First-principles data

formula, case, theory, remark, "minimum segregation energy over all sites, relative to the most stable bulk Mo site (negative if bound) [eV]"
copper at the symmetric [1̄11] tilt boundary Σ13 (431) of bcc molybdenum, 0.99 at/nm² of solute, PBEsol, the same calculation in r2SCAN missed its lab check, -0.68